DFT results

r2SCAN predicts that an In atom (neighbours O at 2.06, 2.06, 2.21, 2.23 and 2.23 Å; nearest metal Zn at 3.14 Å; 5.02 Å from the defect) at an O vacancy (charge +1; the missing O was bonded to 2 Ga and 1 Zn; nearest metals Ga at 1.6 Å, Ga at 1.8 Å, Zn at 2.0 Å, Zn at 3.1 Å and Ga at 3.7 Å) in low-density a-InGaZnO4 (ρ = 5.24 g/cm³) (remark: not checked against measurements; a learned potential made the glass; this method's Ga and In couplings were 30 to 70% too small in two measured radicals; the isotropic part lacks core polarization; this form is never the stable one in HSE06) has a ¹¹⁵In Fermi contact hyperfine coupling of 44.8 MHz, a ¹¹⁵In hyperfine coupling tensor principal component (smallest in magnitude) of 42.2 MHz, a principal ¹¹⁵In hyperfine coupling constant of intermediate magnitude of 42.7 MHz and a largest-magnitude principal value of the ¹¹⁵In hyperfine tensor of 49.5 MHz. r2SCAN gives an In atom (neighbours O at 2.09, 2.11, 2.15, 2.17 and 2.23 Å; nearest metal Ga at 3.09 Å; 3.63 Å from the defect) at interstitial H (charge 0; as H on metal; nearest metals Zn at 1.7 Å, In at 2.4 Å, Zn at 3.0 Å, In at 3.2 Å and Zn at 3.2 Å) in amorphous InGaZnO_x (In/Ga/Zn molar ratio 4/2/3) (remark: a learned potential made the glass; the structure isn't a minimum in HSE06; this method's Ga and In couplings were 30 to 70% too small in two measured radicals; the isotropic part lacks core polarization; this form is never the stable one in HSE06) a ¹¹⁵In Fermi contact hyperfine coupling of -40.7 MHz, a ¹¹⁵In hyperfine coupling tensor principal component (smallest in magnitude) of -38.3 MHz, a principal ¹¹⁵In hyperfine coupling constant of intermediate magnitude of -41.6 MHz and a largest-magnitude principal value of the ¹¹⁵In hyperfine tensor of -42.3 MHz. LAK on r2SCAN geometries predicts that an In atom (neighbours O at 2.08, 2.12, 2.18 and 2.27 Å; nearest metal Zn at 2.93 Å; 2.02 Å from the defect) with the most spin in its sphere at an O vacancy (charge +1; the missing O was bonded to 1 In and 2 Zn; nearest metals Zn at 1.9 Å, In at 2.0 Å, Zn at 2.9 Å, Zn at 3.3 Å and Zn at 3.4 Å) in amorphous In-Zn-O with In:Zn = 1:2 (remark: not checked against measurements; a learned potential made the glass; it may ionize in a larger cell; the isotropic part lacks core polarization; this form is never the stable one in HSE06) has a ¹¹⁵In Fermi contact hyperfine coupling of 2478 MHz, a ¹¹⁵In hyperfine coupling tensor principal component (smallest in magnitude) of 2418 MHz, a principal ¹¹⁵In hyperfine coupling constant of intermediate magnitude of 2422 MHz and a largest-magnitude principal value of the ¹¹⁵In hyperfine tensor of 2592 MHz. r2SCAN gives an In atom (neighbours O at 2.10, 2.13, 2.13, 2.16 and 2.27 Å; nearest metal Ga at 3.26 Å; 5.17 Å from the defect) at an O vacancy (charge +1; the missing O was bonded to 1 Ga and 2 Zn; nearest metals Zn at 1.6 Å, Ga at 2.0 Å, Zn at 2.2 Å, Ga at 3.2 Å and In at 3.6 Å) in amorphous InGaZnO_x (In/Ga/Zn molar ratio 1/4/1) (remark: not checked against measurements; a learned potential made the glass; this method's Ga and In couplings were 30 to 70% too small in two measured radicals; the isotropic part lacks core polarization; this form is never the stable one in HSE06) a ¹¹⁵In Fermi contact hyperfine coupling of 73.4 MHz, a ¹¹⁵In hyperfine coupling tensor principal component (smallest in magnitude) of 70.3 MHz, a principal ¹¹⁵In hyperfine coupling constant of intermediate magnitude of 70.7 MHz and a largest-magnitude principal value of the ¹¹⁵In hyperfine tensor of 79.3 MHz. HSE06 on r2SCAN geometries gives an In atom (neighbours O at 2.06, 2.06, 2.13, 2.15 and 2.46 Å; nearest metal Zn at 2.77 Å; 2.12 Å from the defect) at an O vacancy (charge +1; the missing O was bonded to 3 In and 1 Zn; nearest metals Zn at 1.8 Å, In at 2.1 Å, In at 2.1 Å, In at 2.9 Å and In at 3.1 Å) in amorphous In-Zn-O with In:Zn = 1:1 (remark: not checked against measurements; a learned potential made the glass; it may ionize in a larger cell; this method's Ga and In couplings were 30 to 70% too small in two measured radicals; the isotropic part lacks core polarization; this form is never the stable one in HSE06) a ¹¹⁵In Fermi contact hyperfine coupling of -33.5 MHz, a ¹¹⁵In hyperfine coupling tensor principal component (smallest in magnitude) of -11.0 MHz, a principal ¹¹⁵In hyperfine coupling constant of intermediate magnitude of -43.6 MHz and a largest-magnitude principal value of the ¹¹⁵In hyperfine tensor of -46.0 MHz. LAK on r2SCAN geometries predicts that an In atom (neighbours O at 2.05, 2.09, 2.12, 2.18 and 2.19 Å; nearest metal Ga at 3.12 Å; 4.66 Å from the defect) at an O vacancy (charge +1; the missing O was bonded to 3 Ga; nearest metals Ga at 1.8 Å, Ga at 2.5 Å, Ga at 2.7 Å, In at 3.0 Å and Ga at 3.3 Å) in amorphous In-Ga oxide (In:Ga = 1:1) (remark: not checked against measurements; a learned potential made the glass; it may ionize in a larger cell; the isotropic part lacks core polarization; this form is never the stable one in HSE06) has a ¹¹⁵In Fermi contact hyperfine coupling of 161 MHz, a ¹¹⁵In hyperfine coupling tensor principal component (smallest in magnitude) of 158 MHz, a principal ¹¹⁵In hyperfine coupling constant of intermediate magnitude of 158 MHz and a largest-magnitude principal value of the ¹¹⁵In hyperfine tensor of 168 MHz. HSE06 on r2SCAN geometries gives an In atom (neighbours O at 2.11, 2.12, 2.16, 2.19, 2.19 and 2.32 Å; nearest metal Zn at 2.97 Å; 3.42 Å from the defect) at interstitial H (charge 0; as H on metal; nearest metals Zn at 1.7 Å, In at 2.1 Å, Zn at 3.0 Å, Zn at 3.3 Å and In at 3.4 Å) in amorphous In-Zn-O with In:Zn = 2:1 (remark: a learned potential made the glass; the structure isn't a minimum in HSE06; this method's Ga and In couplings were 30 to 70% too small in two measured radicals; the isotropic part lacks core polarization; this form is never the stable one in HSE06) a ¹¹⁵In Fermi contact hyperfine coupling of -33.9 MHz, a ¹¹⁵In hyperfine coupling tensor principal component (smallest in magnitude) of -33.6 MHz, a principal ¹¹⁵In hyperfine coupling constant of intermediate magnitude of -33.9 MHz and a largest-magnitude principal value of the ¹¹⁵In hyperfine tensor of -34.2 MHz. HSE06 on r2SCAN geometries gives an In atom (neighbours O at 2.16, 2.18, 2.19, 2.21, 2.29 and 2.36 Å; nearest metal In at 3.32 Å; 5.32 Å from the defect) at an O vacancy (charge +1; the missing O was bonded to 1 In and 2 Zn; nearest metals In at 2.0 Å, Zn at 2.1 Å, Zn at 2.2 Å, In at 3.3 Å and Ga at 3.5 Å) in amorphous InGaZnO_x (In/Ga/Zn molar ratio 3/1/2) (remark: not checked against measurements; a learned potential made the glass; this method's Ga and In couplings were 30 to 70% too small in two measured radicals; the isotropic part lacks core polarization; this form is never the stable one in HSE06) a ¹¹⁵In Fermi contact hyperfine coupling of 43.5 MHz, a ¹¹⁵In hyperfine coupling tensor principal component (smallest in magnitude) of 42.7 MHz, a principal ¹¹⁵In hyperfine coupling constant of intermediate magnitude of 42.9 MHz and a largest-magnitude principal value of the ¹¹⁵In hyperfine tensor of 44.9 MHz.